r2SCAN gives Rh5Ir4Pt in P4/mmm, no. 123 a reflectance (450 nm) of 77 %, a reflectance (550 nm) of 79 %, a reflectance (633 nm) of 79 % and a reflectance (650 nm) of 79 %. r2SCAN gives BaAl3Ge in I4mm, no. 107 a reflectance (450 nm) of 59 %, a reflectance (550 nm) of 57 %, a reflectance (633 nm) of 57 % and a reflectance (650 nm) of 57 %. r2SCAN predicts that Ba3Ag2Si2 in C2/m, no. 12 has a reflectance (450 nm) of 36 %, a reflectance (550 nm) of 45 %, a reflectance (633 nm) of 45 % and a reflectance (650 nm) of 44 %. r2SCAN gives L21 MgNi2Sn a reflectance (450 nm) of 46 %, a reflectance (550 nm) of 40 %, a reflectance (633 nm) of 38 % and a reflectance (650 nm) of 38 %.